adsorbate-free β-Si$_3$N$_4$(0001), C atom (bonded to 3 H and C; C-C 1.53 Å; one of 3 alike) of intact adsorbed W(NtBu)2(NMe2)2, coverage 0.67 per nm² / HSE06 ΔSCF on r2SCAN+rVV10 geometries (remark: not checked against measurements; the surface is metastable, as it has a lower form; partly dissociated, with a bond stretched by over 18%) / core-level C 1s binding-energy shift (relative to C bonded to 3 H and C in gaseous W(NtBu)2(NMe2)2): 0.17 eV
fully CH$_3$-functionalized Si(111), one CH$_3$ per top-layer atom, C atom (in CF2; bonded to 2 F, and to C and Si of the surface) of reacted CF2 (turned into C2H3F2 (with CH3 from the slab, on Si)), coverage 0.87 per nm² / PBEsol ΔSCF on r2SCAN+rVV10 geometries (remark: not checked against measurements; other products may be lower) / ΔBE(C 1s) vs. gas-phase CF$_2$ (reference C bonded to 2 F): -5.66 eV
bare monoclinic HfO2(-111), C atom (bonded to 3 H and N; one of 3 alike) of intact adsorbed NMe3, coverage 0.76 per nm² / PBEsol ΔSCF on r2SCAN+rVV10 geometries (remark: not checked against measurements) / core-level C 1s binding-energy shift (relative to C bonded to 3 H and N in gaseous NMe3): -0.09 eV
hydroxyl-covered anatase TiO$_2$(001) with a terminal OH density of 4.7 × 10¹⁴ cm⁻², C atom (in C4H8O; bonded to 3 H and C) of reacted butanal (turned into C4H9O2 (with OH from the slab, on Ti)), coverage 0.78 per nm² / r2SCAN ΔSCF on r2SCAN+rVV10 geometries (remark: not checked against measurements; the real surface's full reconstruction is left out; other products may be lower) / core-level C 1s binding-energy shift (relative to C bonded to 3 H and C in gaseous butanal): -0.81 eV / initial-state part of the C 1s shift (relative to C bonded to 3 H and C in gaseous butanal): 0.20 eV / final-state (screening) part of the C 1s shift (relative to C bonded to 3 H and C in gaseous butanal): -1.01 eV
4H-carborundum, vanadium substituting for Si next to S substituting for C, 4H polytype, charge +3, on the C site with 4 Si at 1.89 Å and the Si site with 4 C at 1.88 to 1.89 Å, atom: C with 3 Si at 1.89 to 1.92 Å and 1 V at 1.90 Å, 1.9 Å from the defect / PBEsol ΔSCF on r2SCAN geometries (remark: such values missed their lab check) / C 1s binding energy shift with respect to the corresponding site in the pristine bulk: 1.14 eV / C 1s BE shift referenced to the mean over C sites in the pristine host: 1.12 eV
adsorbate-free Pt(111), C atom (in C2H5; bonded to 2 H and C, and to Pt of the surface; one of 2 alike) of reacted GaEt3 (split into C2H5Ga (on Pt) and 2 × C2H5 (on Pt)), coverage 0.94 per nm² / PBEsol ΔSCF on r2SCAN+rVV10 geometries (remark: not checked against measurements; other products may be lower) / core-level C 1s binding-energy shift (relative to C bonded to 2 H, C and Ga in gaseous GaEt3, after adding the adsorbate-free surface's work function): -0.41 eV
monoclinic zirconium oxide in P2$_1$/c, monoclinic, Ti substituting for Zr next to C substituting for O, charge -2, on the O site with 4 Zr at 2.15 to 2.27 Å, atom: C with 1 Ti at 1.90 Å and 3 Zr at 2.17 to 2.22 Å, part of the defect / r2SCAN ΔSCF (remark: such values missed their lab check; less sure, as charge may have moved towards the hole) / C 1s binding energy minus that of interstitial carbon in charge state +4: -11.56 eV / final-state contribution to the C 1s core-level shift relative to interstitial C in charge state +4: -1.62 eV
bare GaN(10-10), C atom (in CH3; bonded to 3 H, and to Ga of the surface; one of 2 alike) of reacted AlMe3 (split into CH3Al (on Ga and N) and 2 × CH3 (on Ga)), coverage 1.01 per nm² / r2SCAN ΔSCF on r2SCAN+rVV10 geometries (remark: not checked against measurements; other products may be lower) / C 1s BE shift from the vapor-phase AlMe3 value for C with bonds to 3 H and Al: -1.05 eV / initial-state C 1s binding-energy shift vs. C bound to 3 H and Al in gas-phase trimethylaluminum: 0.72 eV / final-state part of the C 1s binding-energy shift vs. C bonded to 3 H and Al in gas-phase TMA: -1.77 eV
hydroxylated α-Al$_2$O$_3$(0001) surface with 15.3 bridging OH groups per nm², C atom (in a molecule with no bond to the surface; bonded to 2 H, O and C) of intact adsorbed SiMe3(OEt), coverage 0.73 per nm² / HSE06 ΔSCF on r2SCAN+rVV10 geometries (remark: not checked against measurements) / core-level C 1s binding-energy shift (relative to C bonded to 2 H, O and C in gaseous SiMe3(OEt)): -0.77 eV
clean (110)-oriented GaAs surface, C atom (bonded to 3 H and C; one of 2 alike) of intact adsorbed AlMe2(OiPr), coverage 0.74 per nm² / PBEsol ΔSCF on r2SCAN+rVV10 geometries (remark: not checked against measurements) / ΔE$_B$(C 1s) vs. C bonded to 3 H and C in AlMe2(OiPr)(g): -0.77 eV
0.25 ML O(fcc)/Ir(111)-(2×2), C atom (bonded to 3 H and C; one of 2 alike) of intact adsorbed SiH3(NEt2), coverage 0.98 per nm² / RPBE ΔSCF on r2SCAN+rVV10 geometries (remark: not checked against measurements; at best metastable, as a reacted form is lower) / core-level C 1s binding-energy shift (relative to C bonded to 3 H and C in gaseous SiH3(NEt2), after adding the adsorbate-free surface's work function): -0.75 eV
zinc-blende ZnS(110) with one H$_2$S per top-layer Zn, one third dissociated to SH + H, C atom (in C2H6In; bonded to 3 H and In; one of 2 alike) of the adsorbed product of the step S-H* + InMe3 → S-InMe2* + CH4, coverage 0.82 per nm² / PBEsol ΔSCF on r2SCAN+rVV10 geometries (remark: not checked against measurements; the surface is metastable, as it has a lower form; the product may have lower forms) / C 1s core-level shift (CLS) referenced to C with 3 H and one In as bonded neighbors in the free TMIn molecule: -0.88 eV